Computed values

## monoclinic ordered W$_{0.5}$Mo$_{0.5}$O$_{3}$ [P2$_{1}$/m, No. 11], at 8 GPa
DFT (PBE) results
cell length a: 6.564 Å
b-axis length: 5.261 Å
c: 6.564 Å
volumetric mass density: 5.741 g/cc
average nearest-neighbor distance ⟨d$_{NN}$⟩: 1.804 Å
longest O–neighbour distance in the first coordination sphere: 1.889 Å

## tetragonal CoFe$_{2}$Ni [P4/mmm, No. 123]
DFT (PBEsol) results
DOS within ~0.4 eV of E$_{F}$: 1.079 states/eV per atom
degree of spin polarisation around E$_{F}$: -68.49 %
largest local spin magnetic moment μ$_{spin}$: 2.720 Bohr magnetons

## orthorhombic CoCuNiPt [Pmmm, No. 47]
EAM (force field) results
remark: without LO-TO splitting
top zone-centre optical mode: 282 cm-1

## orthorhombic AlCuGa [Fmmm, No. 69]
DFT (PBE) results
DOS within ~0.2 eV of E$_{F}$: 0.321 states/eV per atom

## tetragonal AlCrFeZn [P4mm, No. 99]
DFT (PBE) results
total density of states (TDOS) at E$_{F}$: 0.580 states/eV per atom
mean magnitude of the group velocity on the Fermi surface: 2.386 10⁵ m/s
degree of spin polarisation around E$_{F}$: -49.58 %
largest local spin magnetic moment μ$_{spin}$: 2.712 Bohr magnetons

## trigonal AlGaInP$_{3}$ [P3m1, No. 156]
PET-OMat-S (machine-learned potential) results
c$_{44}$: 35.35 GPa
Voigt-Reuss-Hill Poisson ratio ν$_{VRH}$: 0.263
Vickers hardness predicted by an empirical model: 6.054 GPa
longitudinal acoustic velocity (polycrystalline average): 5.785 km s⁻¹
v$_{t}$ (polycrystal): 3.282 km s⁻¹
elastic Debye temperature θ$_{D}$: 384.1 K

## tetragonal NaO$_{4}$Re [I4$_{1}$/a, No. 88], +2.4% biaxial strain in the (001) plane
MACE-MPA-0 (machine-learned potential) results
total energy per atom referenced to zero strain: 1.473 meV atom⁻¹
mean biaxial stress (tension positive): 0.668 GPa

## CdInS2Br [C2/m]
PET-OMAD-S (machine-learned potential) results
enthalpy of formation: -0.69 eV per atom